Computed values

| Crystal | Symmetry | System | Functional | Remark | Hole mass (harmonic mean over directions) [m_e] |
|---|---|---|---|---|---|
| WMoO6 | P21 | +3% uniaxial strain along [100] | GGA-PBE | doubtful | 2.768 |